At the HSE06 level, the (100) face of BaPdInSn2 in I4mm (7.3 Å film) (remark: doubtful) shows a density of states within about 0.2 eV of the Fermi level of 0.397 states/eV per atom. At the TASK level, the (100) surface of Cu2In2Sb in C2/m (8.6 Å film) shows a density of states within about 0.2 eV of the Fermi level of 0.448 states/eV per atom. At the HISS level, the (100) face of ordered In0.5Al0.5As0.5Sb0.5 in Pmmn (22.5 Å film) (remark: doubtful) shows a density of states within about 0.2 eV of the Fermi level of 0.285 states/eV per atom. According to PBEsol, the (010) surface of La4AuBr5 in C2/m (6.1 Å film) has a density of states within about 0.2 eV of the Fermi level of 0.833 states/eV per atom. At the r2SCAN level, NiCu in C2/m shows a density of states within about 0.2 eV of the Fermi level of 0.969 states/eV per atom, a mean Fermi velocity of 2.711 10⁵ m/s, a spin polarisation near the Fermi level of -63.26 % and a largest spin moment on one atom of 0.426 μB. According to PBEsol, the (10-10) surface of ZrRhGa in P-62m (6.2 Å film) has a density of states within about 0.2 eV of the Fermi level of 1.091 states/eV per atom. According to PBEsol, L21 HoCu2In has a density of states within about 0.2 eV of the Fermi level of 2.158 states/eV per atom, a mean Fermi velocity of 1.350 10⁵ m/s, a spin polarisation near the Fermi level of -78.97 % and a largest spin moment on one atom of 3.641 μB. According to HSE06, the (001) face of V6W5Mo in Immm (6.4 Å film) has a density of states within about 0.2 eV of the Fermi level of 0.809 states/eV per atom. According to HSE06, the (10-10) face of ScAgSn in P63mc (11.8 Å film) has a density of states within about 0.2 eV of the Fermi level of 0.283 states/eV per atom. At the PBEsol level, a (11-20)-oriented slab of BaMgAu2 (about 14 Å thick (on the ordered crystal's own axes)) shows a density of states within about 0.2 eV of the Fermi level of 0.531 states/eV per atom. At the rev-vdW-DF2 level, Hf2Nb2C3 in C2/m shows a density of states within about 0.2 eV of the Fermi level of 0.309 states/eV per atom. According to HSE06, the (110) face of Ba2SrIn in I-4 (10.0 Å film) has a density of states within about 0.2 eV of the Fermi level of 0.984 states/eV per atom. At the r2SCAN level, a (100) film of HfGeTe (about 10 Å thick, with Sn for the outermost Ge) (remark: doubtful) shows a density of states within about 0.2 eV of the Fermi level of 0.256 states/eV per atom. At the rMS-RPBEl level, the (110) face of NbAu2Ag in P4/mmm (6.1 Å film) shows a density of states within about 0.2 eV of the Fermi level of 0.637 states/eV per atom. According to vdW-DF3-opt2, La3Pd2Si2N3 in I4/mmm has a density of states within about 0.2 eV of the Fermi level of 0.388 states/eV per atom. At the HSE06 level, the (100) face of calcium copper oxychloride (Ca2CuO2Cl2) in I4/mmm (5.7 Å film) shows a density of states within about 0.2 eV of the Fermi level of 0.065 states/eV per atom.